optB88-vdW//rev-vdW-DF2 predicts that the reaction Ru(acac)3* → Ru(acac)2* + acac* on Ru(0001) precovered with 3.8 NH per nm² (1.59 nm² cell, acac: acetylacetonate) (remark: the same calculation in rev-vdW-DF2 missed its lab check on clean surfaces' barriers; the barrier may be too high, as the path starts above the reactants' lowest state; DFT didn't follow the whole path) has an activation barrier from the adsorbed reactant of 0.56 eV.